Calculations on a single Rh adatom at an A-type step on Rh(111) with Ta in every other edge site with transition-state theory on PBEsol (remark: the same calculation in r2SCAN+rVV10 missed its lab check on barriers; the added element's arrangement is assumed) yield a k_terrace per path for hopping (T = 25 °C) of 2.6e+08 s⁻¹, a k_terrace per path for hopping (T = 100 °C) of 1.6e+09 s⁻¹, a k_terrace per path for hopping (T = 250 °C) of 1.3e+10 s⁻¹ and a k_terrace per path for hopping (T = 400 °C) of 4e+10 s⁻¹.
With HSE06, we obtain for polar orthorhombic (Pca21) ZrO2 with Ni on 6.25% of the cation sites and compensating vacancies on 3.12% of the O sites (stress-free, one quasi-random Zr30Ni2O62 cell, single domain, axis 1 the long one and 3 along the polarization as counted from fluorite) (remark: not checked against measurements) a piezoelectric tensor element e33 of -0.76 C/m², a piezoelectric tensor element e31 of -1.13 C/m², a piezoelectric tensor element e32 of -1.38 C/m², a piezoelectric tensor element e15 of -0.13 C/m² and a piezoelectric tensor element e24 of 0.70 C/m².
With harmonic transition-state theory on rev-vdW-DF2, we obtain for *Mo(NH3)Cl3 → *MoCl3 + *NH3 on β-Mo2N(001) (Mo/N-terminated) (remark: this method missed its lab check on barriers; the barrier may be far too high, as the path may not begin at the reactant's lowest pose) a log₁₀ of the forward rate constant kf (s⁻¹) at 200 °C of 4.7, a log₁₀ of the forward rate constant kf (s⁻¹) at 300 °C of 6.1 and a log₁₀ of the forward rate constant kf (s⁻¹) at 400 °C of 7.0.
Calculations on spinel CuRh2S4 (space group Fd-3m) (r2SCAN structure) with r2SCAN yield an average Fermi velocity of 1.87 ×10⁵ m/s.